First-principles data

At the optB88-vdW//r2SCAN+rVV10 level, tetrakis(ethylmethylamido)hafnium adsorbed on a full inhibitor layer of aniline (bound by aniline → C6H6N* + ½ H2; 2.7 per nm²), less one molecule per cell, on W (110), bare (slab cell with a surface area of 1.48 nm²) (remark: not checked against measurements) shows a molecular adsorption energy, E(surface + molecule) − E(surface) − E(molecule) of -1.40 eV.
At the rev-vdW-DF2//r2SCAN+rVV10 level, the reaction O-[C10H23Si]* + HfCl4 → O-HfCl3* + [C10H23Si]Cl at a full inhibitor layer of (dimethylamino)dimethyl(octyl)silane (bound by SiMe2(nOct)(NMe2) + H* → SiC10H23* + C2H7N; 2.8 per nm²) on a-SiO2 with a surface OH coverage of 4.1 per nm² (slab cell with a surface area of 1.45 nm²) (remark: not checked against measurements; an unconfirmed saddle; one patch of a glass that a learned potential made; the slab has a lower form) shows a ΔE‡ relative to the separated reactants of 1.85 eV and an activation energy from the adsorbed state of 2.41 eV.
According to transition-state theory on optB88-vdW//r2SCAN+rVV10, the reaction Ru(EtCp)2 → C14H17Ru* + H* (by C-H scission, on the surface's metal atoms; Ru(EtCp)2 = bis(ethylcyclopentadienyl)ruthenium) at a full inhibitor layer of octylphosphonic acid (bound by OctPO3H2 → PC8H18O3* + ½ H2; 5.0 per nm²), less one molecule per cell, on pristine (100) surface of TiN (1.78 nm² slab cell, gas phase at 10 Pa) (remark: not checked against measurements; a lower path may exist; from a constrained structure, not a true saddle; its electronic state is in doubt; the final products' energy is unknown; with estimated vibrations) has a log10 of the net rate per site in s⁻¹ at 150 °C, ignoring competing reactions of -32.9, a log10 of the net rate per site in s⁻¹ at 250 °C, ignoring competing reactions of -26.8 and a log10 of the net rate per site in s⁻¹ at 350 °C, ignoring competing reactions of -22.6.
According to r2SCAN+rVV10, the reaction MoO2Br* + H2 → MoHO2* + HBr on native W oxide modelled as amorphous WO3 at an OH density of 4.1 nm⁻², after the reaction O-H* + MoO2Br2 → O-MoO2Br* + HBr (slab cell with a surface area of 1.46 nm²) (remark: one patch of a glass that a learned potential made) has a Bader charge of the reacting Mo atom at the transition state of 2.55 e and a Bader charge of the reacting Br atom at the transition state of -0.29 e.
According to r2SCAN+rVV10, the reaction [C2H6N]* + Ru(tmm)(CO)3 → [C2H6N]Ru(tmm)(CO)2* + CO (Ru(tmm)(CO)3 = tricarbonyl(trimethylenemethane)ruthenium) at a full inhibitor layer of (dimethylamino)trimethylsilane (bound by SiMe3(NMe2) → SiC3H9* + C2H6N*; 0.8 per nm²) on bare amorphous HfO2 substrate (slab cell with a surface area of 1.19 nm²) (remark: not checked against measurements; an unconfirmed saddle; one patch of a glass that a learned potential made) has a ΔE‡ relative to the separated reactants of 1.31 eV and an activation energy from the adsorbed state of 2.34 eV.
At the transition-state theory on r2SCAN+rVV10 level, tricarbonyl(trimethylenemethane)ruthenium adsorbed on a full inhibitor layer of acetone (bound by acetone → C3H5O* + ½ H2; 4.4 per nm²), less one molecule per cell, on bare Ru(0001) (1.57 nm² cell, gas at 10 Pa) (remark: not checked against measurements; it binds more strongly between the inhibitors; with estimated vibrations) shows a lg θ_eq for molecular adsorption at 250 °C, with no reactions considered of -7.9.
At the transition-state theory on rev-vdW-DF2//r2SCAN+rVV10 level, the reaction Ru(tmm)(CO)3 → Ru(tmm)(CO)2* + CO* (Ru(tmm)(CO)3 = tricarbonyl(trimethylenemethane)ruthenium) at a full inhibitor layer of methanethiol (bound by MeSH → CH3S* + ½ H2; 6.1 per nm²), less one molecule per cell, on Cu (111), bare (1.48 nm² slab cell, gas phase at 10 Pa) (remark: not checked against measurements; a spectator ligand has slipped on or left its metal; an unconfirmed saddle; the inhibitors move aside, over an unknown barrier; the top may be a constrained point on the way into the layer; with estimated vibrations) shows a log10(k/s⁻¹) from the adsorbed state at 250 °C of -6.0.